First-principles data

r2SCAN+rVV10 predicts that tetragonal P42/nmc HfO₂ with Ba and Mo substituting 3.12% and 3.12% of the cations, respectively (fully relaxed, single Hf₃₀BaMoO₆₄ SQS) (remark: the tetragonal cell is distorted, and is tetragonal only on average) has a density of 10.174 g/cm³ and an effective polar phonon frequency of 191 cm-1. r2SCAN+rVV10 on rescaled r2SCAN geometries gives interstitial I in RuSi (space group Pm-3m) (most stable site, I takes a site of Si and pushes that atom out, I next to 8 Ru and 7 Si, host Si displaced off the lattice sites, I taken from HI with release of H2) (remark: not checked against measurements; the small cell strains the interstitial, raising its energy) a solution energy (without zero-point energy) of 12.44 eV and a solution energy (with zero-point energy from r2SCAN) of 12.47 eV. r2SCAN molecular dynamics predicts that the recoil ejection of Cl from the surface of initially clean Al(110) with 6.7 Cl atoms added per nm² (outward normal impulse on an outermost chlorine atom bound to 1 surface aluminum atom, recoil energy 4.793 eV, one trajectory in a 0.90 nm² simulation cell at 0 K) has a rise of the Cl (at 10.3 fs) of 0.51 Å, a rise of the Cl (at 22.6 fs) of 1.04 Å, a rise of the Cl (at 37.05 fs) of 1.57 Å, a rise of the Cl (at 51.19 fs) of 2.02 Å, a rise of the Cl (at 71.23 fs) of 2.55 Å and a rise of the Cl (at 94.31 fs) of 3.07 Å. r2SCAN predicts that an O atom (bonded to 1 In, 1 Ga and 1 Zn; 2.49 Å from the defect) at interstitial H (charge -1; as H on metal; nearest metals Zn at 1.6 Å, Zn at 1.8 Å, Ga at 2.5 Å, Zn at 3.1 Å and In at 3.2 Å) in non-crystalline In–Ga–Zn oxide with [In]:[Ga]:[Zn] = 1:3:6 (remark: such values missed their lab check; a learned potential made the glass; usually not the lowest form at this charge) has a quadrupole coupling C_Q of ¹⁷O of 5.81 MHz and a field-gradient asymmetry η of 0.80. r2SCAN gives an O atom (bonded to 4 In; 3.00 Å from the defect) at interstitial H (charge -1; as H on metal; nearest metals In at 1.9 Å, In at 1.9 Å, In at 3.1 Å, In at 3.3 Å and Zn at 3.4 Å) in amorphous InZnO_x (In/Zn = 5/1) (remark: such values missed their lab check; a learned potential made the glass; usually not the lowest form at this charge) a quadrupole coupling C_Q of ¹⁷O of 1.86 MHz and a field-gradient asymmetry η of 0.18. rev-vdW-DF2 gives Hf(HN(CH3)2)(N(CH3)2)2(NH2)Cp adsorbed on Hf/N-terminated HfN(100) a Hf-C bond length within the adsorbate of 2.50 Å and a longest C-C bond length within the adsorbate of 1.45 Å. r2SCAN+rVV10//rev-vdW-DF2 predicts that SiH(CH₃)₃* → Si(CH₃)₃* + H* on Ru(0001) already carrying 5.9 × 10¹⁴ Cl adatoms/cm² (slab area 1.02 × 10⁻¹⁴ cm² per cell) (remark: the same calculation in rev-vdW-DF2 missed its lab check on clean surfaces' barriers; any barrier to entering the layer is left out) has an energy of the transition state relative to the gas-phase reactant of -0.68 eV. r2SCAN with a full core hole gives the mean spectrum of 8 random O atoms in amorphous InZnO_x (In/Zn = 1/2) (quenched, defect-free, sample ID 7, 1 eV broadening applied, energy calibrant: measured ZnO peak) (remark: such values missed their lab check; a learned potential made the glass) an onset of the O K-edge absorption (where the cross-section reaches 0.25 Mb) of 531.72 eV, a centroid of the O K-edge absorption (over 528 to 548 eV) of 538.37 eV, a peak energy of the O K-edge absorption (1st of 2 peaks) of 534.1 eV and a peak energy of the O K-edge absorption (2nd of 2 peaks) of 537.5 eV. optB88-vdW//rev-vdW-DF2 gives the reaction CHCHCCH* → CHCCH* + CH* on Mo/Si-terminated tetragonal MoSi2(110) (remark: not checked against measurements) a reaction energy (each species adsorbed separately) of -0.49 eV. transition-state theory on RPBE//r2SCAN+rVV10 gives the ligand transfer F* + SiHCl(CH3)2 → Cl* + SiHF(CH3)2, which hands Cl to a top Al atom (originally bonded to 5 F) on α-AlF₃ (112̄0) (periodic surface cell, 1.39 nm² in area) (remark: r2SCAN+rVV10 missed its lab check on barriers; a lower path may exist) a log10 of the rate of crossing the barrier in s⁻¹ (from the gas at 1 Torr, per free site, 150 °C) of -9.3, a log10 of the rate of crossing the barrier in s⁻¹ (from the gas at 1 Torr, per free site, 250 °C) of -7.6 and a log10 of the rate of crossing the barrier in s⁻¹ (from the gas at 1 Torr, per free site, 350 °C) of -6.3. HISS predicts that a substitutional P impurity neighboring a substitutional P impurity in diamond-cubic Ge (space group Fd3̄m, No. 227) (spin magnetic moments of 1 and 0 μB in charge states +1 and 0, respectively) (remark: the pair isn't bound at some charges; from an extrapolated curve; such barriers missed their lab check, and real ones can be far lower) has a classical capture barrier from the configuration-coordinate curves (electron capture at charge +1) of 0.14 eV. r2SCAN predicts that an O atom (bonded to 3 Ga; 2.72 Å from the defect) at interstitial H (charge -1; as a hydroxyl; nearest metals Ga at 2.4 Å, Ga at 2.5 Å, Ga at 2.6 Å, Ga at 3.0 Å and In at 3.1 Å) in amorphous In-Ga-Zn oxide (In:Ga:Zn = 1:4:1) (remark: such values missed their lab check; a learned potential made the glass; metals trap two of the electrons, and in HSE06 such forms are almost never as stable as charge +1) has a quadrupole coupling C_Q of ¹⁷O of 6.12 MHz and a field-gradient asymmetry η of 0.24.